Calculated properties

Crystal, Case, Method, Remark, H–host nearest-neighbor distance [Å], Coordination number of H
an extra H atom in amorphous Ti42C17N41, "mean over cells, at the highest saddle of the easiest endless path", r2SCAN, a learned potential made the glass, 1.28, 3
added hydrogen atom in amorphous Ru72B28, "cell average, transition state limiting the easiest long-range path", r2SCAN, a learned potential made the glass, 1.69, 3.3